Task: estimate the PBEsol result for wurtzite GaN with Nd on 25% of the cation sites (stress-free, one quasi-random Ga36Nd12N48 cell) (remark: the same calculation in r2SCAN+rVV10 missed its lab check).
Answer: optical dielectric constant normal to the c-axis 6.99 and ε_∞,∥ 7.01

Task: estimate the r2SCAN result for Hᵢ diffusion in RuSi (#221) (rate-limiting transition state for 3D diffusion, H with 3 Ru and 2 Si neighbors).
Answer: shortest H-Ru interatomic distance 1.68 Å, shortest H-Si interatomic distance 1.74 Å, distance from H to the nearest ideal Si lattice site 1.53 Å and jump length of H 1.09 Å

Q: What does r2SCAN give for an O atom (bonded to 3 In and 1 Ga; 3.55 Å from the defect) at interstitial H (charge +1; as a hydroxyl; nearest metals Ga at 2.4 Å, In at 2.7 Å, Ga at 2.8 Å, Ga at 3.0 Å and In at 3.2 Å) in a-InGaO (In:Ga = 2:1) (remark: such values missed their lab check; a learned potential made the glass)?
A: The ¹⁷O NMR quadrupolar coupling parameter C_Q is -3.28 MHz and the quadrupole asymmetry parameter η is 0.56.

Task: estimate the TASK on r2SCAN geometries result for N-substituted Si (Fd-3m, dopant site fraction 3.12%, dopant density 1.5×10²¹ cm⁻³) (periodic impurity array (q = 0), undoped r2SCAN latt. params., site sym. 3m, w/o SOC) (remark: not checked against measurements; another form is close in energy, and other methods may prefer it).
Answer: fraction of the conduction band edge state on nitrogen 6.2 % and minority-spin CBM minus majority-spin CBM -0.307 eV

Q: What does r2SCAN give for iridium on a lattice site (Ir_C) in cubic diamond (C) (lowest formation energy configuration for each q)?
A: The diagonal component of the isotropic elastic dipole tensor, P_11 = P_22 = P_33 (charge state +1, E_F at VBM, positive for lattice expansion) is 38.3 eV.

Q: What does RPBE on rescaled r2SCAN geometries give for a freestanding 0.51-nm-thick (110)-oriented thin film of Cu (#225) (4-monolayer film, J ∥ [001], 300 K) (remark: not checked against measurements)?
A: The G_ball/W (ΔE_F = -0.2 eV) is 6.75 G₀/nm, the G_ball/W (ΔE_F = -0.1 eV) is 7.03 G₀/nm, the G_ball/W (ΔE_F = +0.1 eV) is 7.51 G₀/nm and the G_ball/W (ΔE_F = +0.2 eV) is 7.72 G₀/nm.

Q: What does RPBE give for cluster of 3 Ta atoms on Al(111) (lowest-lying isomer found, unreacted with the support) (remark: the same calculation in r2SCAN+rVV10 missed its lab check)?
A: The energy released per atom when isolated adatoms aggregate into the cluster (positive if exothermic) is 1.63 eV, the E_f/atom, referenced to the bulk metal is 1.82 eV and the energy released per atom on forming the adsorbed cluster from free gas-phase atoms (positive if exothermic) is 5.65 eV.

Q: What does ωB97M-V/SMD//B3LYP-D4 give for the reaction of Si(NH₂)₃–NHSi(CH₃)₃ (model compound for SiCN) with HF and the H₃O⁺ ion that cleaves the Si–N linkage in water (3 extra explicit H2O, [preassociated etchant] = 1 M, associative alternative to the lowest-energy path found) (remark: this method missed its lab check; ωB97M-V's Si-N barriers are far below those from measured etch rates)?
A: The overall free-energy barrier ΔG‡ (25 °C, largest climb from the reactants or any earlier minimum) is 56.2 kJ/mol.

Task: estimate the transition-state theory on r2SCAN+rVV10 result for HfCl4 adsorbed on a full inhibitor layer of acetylacetone (enol) (bound by Hacac + OH* → C5H7O2* + H2O; 2.8 per nm²), less one molecule per cell, on wurtzite CoO(0001) with 5.7 bridging OH per nm² (a model of cobalt's native oxide) (1.40 nm² cell) (remark: not checked against measurements; with estimated vibrations).
Answer: log10(A_des / s⁻¹) for molecular desorption at 250 °C 17.9

Q: What does r2SCAN+rVV10 give for CoCp(CO)2 adsorbed on bare Ti(0001) (molecular adsorption, coverage 0.84 nm⁻²) (remark: partly dissociated, with a bond stretched by over 18%; may include a change of the slab's magnetic state; the slab's magnetism is unchecked; the slab's magnetism is probably much exaggerated)?
A: The E_def,surf is 1.01 eV, the deformation energy of the adsorbate is 10.24 eV, the interaction energy of the deformed adsorbate and surface is -18.97 eV and the nonlocal dispersion contribution to the adsorption energy is -0.84 eV.

Q: What does LAK on r2SCAN geometries give for a Ga atom (neighbours O at 1.84, 1.86, 1.86 and 1.90 Å; nearest metal Ga at 3.04 Å; 5.3 Å from the defect) at an O vacancy holding one H (charge 0; as H on metal; the missing O was bonded to 3 Ga; nearest metals Ga at 1.8 Å, Ga at 1.8 Å, Ga at 2.4 Å, Ga at 3.4 Å and Ga at 3.5 Å) in a-InGaO (In:Ga = 1:5) (remark: not checked against measurements; a learned potential made the glass; the isotropic part lacks core polarization; this form is never the stable one in HSE06)?
A: The isotropic hyperfine parameter for ⁶⁹Ga is 92.0 MHz, the ⁶⁹Ga hyperfine tensor eigenvalue closest to zero is 88.0 MHz, the intermediate-magnitude principal value of the ⁶⁹Ga hyperfine tensor is 88.0 MHz and the largest-magnitude principal component of the gallium-69 hyperfine interaction is 101 MHz.

Q: What does transition-state theory on ωB97M-V//r2SCAN+rVV10 give for the reaction Mo(CO)6 → Mo(CO)5* + CO at a full inhibitor layer of (dimethylamino)trimethylsilane (bound by SiMe3(NMe2) + H* → SiC3H9* + C2H7N; 2.7 per nm²) on a-Al₂O₃ with a surface OH coverage of 7.2 per nm² (1.11 nm² supercell, gas pressure 10 Pa) (remark: not checked against measurements; from a constrained structure, not a true saddle; one patch of a glass that a learned potential made; the slab has a lower form; with estimated vibrations)?
A: The Arrhenius activation energy at 250 °C, relative to the adsorbed state is 1.91 eV, the decadic logarithm of the rate coefficient in s⁻¹ for reaction out of the adsorbed state at 250 °C is -6.2, the lg(k_rev/s⁻¹), T = 250 °C is 12.8 and the log10 of the reactive sticking probability at 250 °C is -17.2.

Q: What does r2SCAN give for an O atom (of a hydroxyl; neighbours Zn at 1.99 Å (which has 4 O), Zn at 2.03 Å (5 O); H at 0.969 Å; 0.97 Å from the defect) at interstitial H (charge -1; as a hydroxyl; nearest metals Zn at 2.4 Å, Zn at 2.4 Å, Ga at 3.1 Å, In at 3.4 Å and Ga at 3.4 Å) in amorphous In-Ga-Zn oxide (In:Ga:Zn = 1:1:4) (remark: not checked against measurements; a learned potential made the glass; metals trap two of the electrons, and in HSE06 such forms are almost never as stable as charge +1; without the cell's charged background, about 0.2 eV higher per unit of positive charge; with the core hole its sign may differ)?
A: The initial-state O 1s core-level shift (CLS) from the mean O binding energy in the defect-free film is -0.21 eV and the O 1s binding energy shift without final-state effects, relative to the same atom in the absence of the defect is 0.04 eV.

Q: What does PBEsol give for the band of the free N-H stretch of hydrogen-bonded NH2 bonded to Al (one mode per cell) at the reacting site after the step N-H* + HfCl4 → N-HfCl3* + HCl on AlN(101̄0) passivated with one NH₂ group on every outermost Al and one H atom on every outermost N (cell area 0.9 nm²) (remark: the product may have lower forms)?
A: The avg. bond length (stretching bonds) is 1.021 Å.

Q: What does HSE06 give for a fluorine–fluorine defect pair (Fᵢ–Fᵢ) in InGaZnO₄ (#10) (Ga and Zn ordered in rows, charge -1, spin 1/2, about Cs symmetry, nucleus: Zn with 6 O at 2.00 to 2.29 Å, 2.24 Å from the atom with the most spin) (remark: this charge is never the stable one; the isotropic part lacks core polarization)?
A: The isotropic hyperfine coupling constant of ⁶⁷Zn is -21.2 MHz and the Zn-67 anisotropic HFCC A_dip (A∥ = A_iso + 2A_dip) is -1.56 MHz.

Q: What does optB86b-vdW on r2SCAN geometries give for Pt migration by the interstitial mechanism in ZrN (Fm-3m) (remark: not checked against measurements)?
A: The migration energy for three-dimensional diffusion is 1.83 eV, the transition-state solution energy of Pt, highest saddle, vs. elemental bulk Pt is 10.13 eV, the true interstitial energy above the ground-state configuration on a host lattice site is 1.32 eV and the activation energy for migration as a true interstitial, with no stop on a host atom's site is 0.51 eV.

Task: estimate the ωB97M-V/SMD//B3LYP-D4 result for the aqueous-phase reaction of HF₂⁻ with Si(OH)₃-SiH₂OH (Si cluster model) that breaks the Si-Si bond (with 3 extra explicit water molecules and 1 M etchant, via an associative route) (remark: this method missed its lab check).
Answer: gas-phase electronic component of the free-energy barrier at 25 °C -133.3 kJ/mol, contribution of implicit solvation to the free energy of activation at 25 °C 117.0 kJ/mol, contribution of the zero-point energy change to the free energy of activation at 25 °C 17.5 kJ/mol, thermal enthalpy contribution to ΔG‡ at 25 °C -5.5 kJ/mol and entropic barrier −TΔS‡ at 25 °C 65.2 kJ/mol

Task: estimate the HSE06 on r2SCAN geometries result for an O atom (bonded to 1 In, 1 Ga and 1 Zn at 1.82 to 2.18 Å) in amorphous phase of In-Ga-Zn-O with 2:1:1 cation stoichiometry (pristine structure from quench run 3) (remark: such values missed their lab check; a learned potential made the glass; the sign means little, as η is near 1).
Answer: ¹⁷O NMR quadrupolar coupling parameter C_Q -3.78 MHz

Q: What does a collision-limit estimate on ωB97M(2)//PBE0-D3(BJ) give for the gas-phase reaction BiMe2Cl → BiMe2 + Cl (remark: not checked against measurements)?
A: The upper-limit estimate of log10(k_∞ / s⁻¹) at T = 200 °C is -19.7, the upper-limit estimate of log10(k_∞ / s⁻¹) at T = 300 °C is -13.4 and the upper-limit estimate of log10(k_∞ / s⁻¹) at T = 400 °C is -9.0.

Q: What does DD-PBE0 give for a-InGaZnO (In:Ga:Zn = 1:1:2) with one O atom replaced by N (average over sites, Fermi energy at the conduction band bottom, with respect to ½N₂ and ½O₂) (remark: a learned potential made the glass; not checked against measurements, and a related check on crystals missed)?
A: The E^f (q = +1) is 6.19 eV and the E^f (q = -1) is 3.25 eV.

Q: What does optB88-vdW//rev-vdW-DF2 give for atomic C adsorbed on Si-terminated CoSi2(111) precovered with 3.6 CO per nm² (1.12 nm² cell) (remark: the same calculation in rev-vdW-DF2 missed its lab check on clean surfaces; the surface itself rearranges)?
A: The adsorption energy penalty vs. the clean surface (positive = weaker binding) is 0.72 eV.

Task: estimate the LAK + Boltzmann transport with a constant mean free path result for EuGe2-type CaSi₂ (r2SCAN-relaxed structure) (remark: the same calculation in r2SCAN missed its lab check; the mean Hall coefficient's sign depends on the scattering that is assumed).
Answer: low-field Hall coefficient R_0 for H ∥ a at T = 295 K -6.94 ×10⁻¹⁰ m³/C, weak-field ordinary Hall constant at 295 K for a c-axis field (positive if hole-like) -17.5 ×10⁻¹⁰ m³/C and direction-averaged ordinary low-field Hall coefficient R_H at 295 K (negative for electrons) -10.5 ×10⁻¹⁰ m³/C

Q: What does ωB97M-V/SMD//B3LYP-D4 give for the second transition state in the aqueous cleavage of the Si-N bond of SiF3-NHSiH3 (a cluster model of silicon nitride) by F⁻ (1 further explicit water, etchant at 1 mol/L, associative path; at this point: Si-O forms and H transfer)?
A: The bond order (Wiberg) of the Si–N linkage to the departing fragment is 0.49, the intrinsic atomic orbital partial charge on the central silicon atom is 1.97 e, the q_IAO(leaving N) is -1.11 e and the WBI(Si–O, forming) is 0.37.

Q: What does B2GP-PLYP-D3(BJ)//ωB97X-D3(BJ) give for the gas-phase dissociation NiCl2(SMe2) → NiCl(SMe2) + Cl (remark: not checked against measurements)?
A: The bond dissociation energy at 0 K is 2.59 eV.